DFT results

Q: What does r2SCAN give for a nitrogen dopant on a carbon site adjacent to a nitrogen dopant on a carbon site in 4H-silicon carbide (4H polytype, charge state 0, at the C site with 4 Si neighbors at 1.89 Å and the C site with 4 Si neighbors at 1.88–1.90 Å) (remark: such values missed their lab check)?
A: The initial-state C 1s core-level binding-energy shift relative to the perfect crystal, averaged over 2 atoms 2.5 Å from the defect center is 0.18 eV, the initial-state C 1s core-level binding-energy shift relative to the perfect crystal, averaged over 2 atoms 3.9 Å from the defect center is -0.03 eV, the initial-state C 1s core-level binding-energy shift relative to the perfect crystal, averaged over 2 atoms 4.1 Å from the defect center is 0.10 eV, the initial-state ΔBE(C 1s) vs. defect-free crystal (single atom at r = 4.3 Å from defect center) is -0.19 eV and the initial-state ΔBE(C 1s) vs. defect-free crystal (single atom at r = 4.4 Å from defect center) is 0.04 eV.

Task: estimate the r2SCAN result for a substitutional molybdenum dopant in carbon (C) (Fd-3m, No. 227) (net charge +2 e) (remark: such values missed their lab check; one k-point can split like atoms by about 0.3 eV).
Answer: initial-state C 1s core-level binding-energy shift relative to the perfect crystal, averaged over 3 atoms 1.8 Å from the defect center 1.64 eV, initial-state ΔBE(C 1s) vs. defect-free crystal (single atom at r = 2.1 Å from defect center) 0.86 eV, initial-state C 1s core-level binding-energy shift relative to the perfect crystal, averaged over 3 atoms 2.2 Å from the defect center 2.73 eV, initial-state C 1s core-level binding-energy shift relative to the perfect crystal, averaged over 3 atoms 2.5 Å from the defect center 2.33 eV, initial-state C 1s core-level binding-energy shift relative to the perfect crystal, averaged over 5 atoms 2.7 Å from the defect center 1.71 eV and initial-state C 1s core-level binding-energy shift relative to the perfect crystal, averaged over 2 atoms 3.6 Å from the defect center 1.78 eV